First-principles data

With HSE06, we obtain for Sr2PbSnO [P4/mmm] (remark: doubtful: the cell and its end members may not have kept one structure) a mixing enthalpy with respect to Pm-3m Sr3SnO and Pm-3m Pb3SnO of -63.28 meV atom⁻¹.